We ran r2SCAN ΔSCF on r2SCAN+rVV10 geometries on a surface Hf atom (bonded to 6 O, and to Br of the adsorbate; 2.0 Å below the adsorbate-free surface's top heavy atom) beside reacted HBr (split into Br (on Hf) and H (on O)) on hydroxylated m-HfO2(-111) with terminal and bridging OH coverages of 2.3 and 2.3 nm⁻² (coverage 0.76 per nm²) (remark: its lab check passed, but had no case like this; other products may be lower; less sure for a transition metal in a compound) and found that its Hf 4f7/2 core-level shift with respect to the substrate line is 0.15 eV, its initial-state contribution to the Hf 4f7/2 core-level shift relative to the substrate peak is 0.15 eV and its screening component of the substrate-referenced hafnium 4f7/2 binding-energy shift is 0.00 eV.